Task: estimate the PBEsol result for Rh3Si2 (space group P-3m1) (-2% biaxial strain in the (0001) plane).
Answer: wavenumber of the lowest-lying optical phonon at the Brillouin zone centre (negative if imaginary) 184.2 cm^-1

Task: estimate the PBE result for Zn4CdMg3O8 (space group Pm, No. 6).
Answer: calculated E_g^dir 1.408 eV

Task: estimate the SCAN result for Sc2YLaO6 (space group Pm, No. 6) (remark: doubtful).
Answer: effective mass of electrons 1.10 m_0

Q: What does MACE-MPA-0 (machine-learned potential) give for NiPtPdFe3 (space group P3m1, No. 156)?
A: The B_0 is 187 GPa.